DFT results

With r2SCAN-D4//ωB97X-D3(BJ), we obtain for the gas-phase dissociative ionization e⁻ + ZnEt(iPr) → Zn(iPr) + C2H5⁺ + 2 e⁻ (remark: not checked against measurements) a thermochemical onset at 0 K of 10.76 eV.

Calculations on the Σ25(534) STGB (rotation axis [11-2]) in face-centered cubic Al with RPBE (remark: the same calculation in r2SCAN missed its lab check) yield a GB energy of 0.463 J m-2.

With r2SCAN+rVV10, we obtain for a freestanding (001)-oriented rutile TiO2 (P42/mnm) film 3 cation layers thick (both faces clean, not allowed to lower its symmetry) (remark: not checked against measurements; keeps its phase only while its symmetry is held) a mean cation–anion bond length in cation layer 1 (numbered from the surface, average of the two faces) of 1.849 angstrom and a mean cation–anion bond length in cation layer 2 (numbered from the surface, average of the two faces) of 1.996 angstrom.

With transition-state theory on r2SCAN+rVV10, we obtain for the reaction [C2H5O]* + MoF6 → F* + [C2H5O]MoF5 at a full inhibitor layer of ethanol (bound by EtOH → C2H5O* + ½ H2; 6.7 per nm²) on pristine TiN(100) (1.78 nm² periodic slab, gas held at 10 Pa) (remark: not checked against measurements; each molecule is taken to wait as the bound ion; other bonds change too; with estimated vibrations) an Arrhenius activation energy of the gaseous product's desorption step, 400 °C of 1.33 eV, a log10 A (s⁻¹) for desorption of the gaseous product at 400 °C of 20.2 and a log10 of the desorption rate constant of the gaseous product in s⁻¹ at 400 °C of 10.2.

Calculations on diffusion of the Si vacancy along the coincidence interface of tetragonal MoSi2(110) with β-Si3N4(0001) (matched at 3:1 surface cells, rotated by 29.9°, Si3N4 strained by 3.1% and 2.8%) with GGA-PBEsol (remark: the same calculation in r2SCAN missed its lab check; an idealized interface) yield a migration barrier along [-111] of 1.05 eV, an Ea for in-plane migration perpendicular to [-111] of 1.05 eV, a migration barrier along the easiest direction, referenced to bulk of 0.47 eV and a migration barrier in the easiest direction minus the bulk's, plus the segregation energy of -0.02 eV.

With rev-vdW-DF2 with HSE06 band edges, we obtain for a Co_In center in cubic InP (space group F-43m, no. 216) (chemical potentials referenced to the elemental phases) (remark: not checked against measurements) a formation energy (EF = Eg/2) of 1.32 eV and a defect charge state q (EF at midgap) of -1 e.

With r²SCAN, we obtain for an Y_Ga center in InGaZnO4 (space group P2/m, no. 10) (Ga and Zn ordered in rows, charge 0, atom: O with 1 Ga at 1.86 Å, 2 Zn at 1.95 to 2.29 Å and 1 Y at 2.14 Å, 2.1 Å from the defect) a ground-state Bader charge of O of -1.33 e and a Bader charge difference Δq of O (defective minus pristine crystal) of -0.03 e.

Calculations on gaseous IrO2H (name: hydridodioxoiridium) with ωB97M-V//ωB97X-D3(BJ) (remark: not checked against measurements) yield a vertical ionization potential of 11.17 eV, an ionization energy (adiabatic) of 10.95 eV and an adiabatic EA of 2.02 eV.

With r²SCAN, we obtain for a Zn atom (neighbours O at 1.96, 2.02, 2.02 and 2.20 Å; nearest metal Zn at 2.81 Å; 2.32 Å from the defect) at an O vacancy (charge +1; the missing O was bonded to 2 In and 2 Zn; nearest metals In at 1.8 Å, Zn at 2.3 Å, Zn at 2.6 Å, In at 2.6 Å and Zn at 3.3 Å) in a-InZnO (In:Zn = 2:1) (remark: not checked against measurements; a learned potential made the glass; it may ionize in a larger cell; the isotropic part lacks core polarization; this form is never the stable one in HSE06) an a_iso(⁶⁷Zn) of 1.5 MHz, a principal ⁶⁷Zn hyperfine coupling constant of smallest magnitude of 1.0 MHz, a ⁶⁷Zn hyperfine principal value (intermediate in magnitude) of -7.3 MHz and a largest-magnitude principal value of the ⁶⁷Zn hyperfine tensor of 11.0 MHz.

Calculations on a Nb_Hf center in monoclinic HfO2 with G₀W₀@r2SCAN + r2SCAN relaxation energies (remark: less sure for a partly filled d or f shell; the host's gap may be too narrow; not converged with the cell's size; not checked against measurements) yield a trap level Et − Ev (+1/0) of 3.82 eV.

With r²SCAN, we obtain for Co at the coincidence interface of Cu(111) with Ti-terminated TiN(111) (substituting on the most compressed Cu site, one solute atom per 0.66 nm², matched at 4:3 surface cells, rotated by 30°, TiN strained by -2.4% and -2.4%) (remark: not checked against measurements; an idealized interface, with no sites tried inside the TiN) a solute segregation energy, referenced to a substitutional site in bulk Cu (negative values favour segregation) of -0.01 eV.

With HSE, we obtain for an Ir_Zn center in wurtzite ZnO a shortest Ir–O bond length, q = +3 of 1.83 angstrom, an iridium displacement from the lattice site in the +3 charge state of 0.32 angstrom, a shortest Ir–O bond length, q = +2 of 1.92 angstrom, an iridium displacement from the lattice site in the +2 charge state of 0.35 angstrom, a shortest Ir–O bond length, q = +1 of 2.01 angstrom and an iridium displacement from the lattice site in the +1 charge state of 0.31 angstrom.

Calculations on adsorbed B2H6 on Si(111):CH3 with every surface Si site bearing one CH3 (molecular adsorption, coverage 0.87 nm⁻²) with r2SCAN+rVV10 (remark: not checked against measurements) yield an electronic adsorption energy ΔE_ads, exothermic negative of -0.19 eV.

With r2SCAN on r2SCAN+rVV10 geometries, we obtain for a surface C atom (bonded to 2 H and Si, and to C of the adsorbate; 1.5 Å below the adsorbate-free surface's top heavy atom) beside reacted CF2 (turned into CHF2 (with H from the slab, on C)) on amorphous SiO2 with a surface Si-CH3 density of 4.1 nm⁻² (at a coverage of 0.69/nm²) (remark: one small patch, and a learned potential made the glass; other products may be lower) a Bader charge on C in the ground state of -0.71 e and a C Bader charge (core-hole state, incl. hole charge) of -1.41 e.

With RPBE ΔSCF on r2SCAN+rVV10 geometries, we obtain for an S atom (bonded to 4 F, and to 2 Ru of the surface) of intact adsorbed SF4 on bare (0001)-oriented ruthenium surface (at a coverage of 0.99/nm²) (remark: its lab check passed, but had no case like this; at best metastable, as a reacted form is lower) a S 2p3/2 binding energy (referenced to the Fermi level, calibrated to one measured line) of 166.27 eV.

With B3LYP-D4/C-PCM, we obtain for the first transition state in the aqueous oxidation of the Ge-Si bond of GeH2(OH)-SiH3 (a cluster model of SiGe) by H2O2 (3 further explicit waters, etchant at 1 mol/L, multistep oxidation; at this point: Si-O forms and 2 H transfers) a Ge–Si_LG distance (LG: leaving group) of 2.402 angstrom and a magnitude of the imaginary vibrational frequency of 679 cm⁻¹.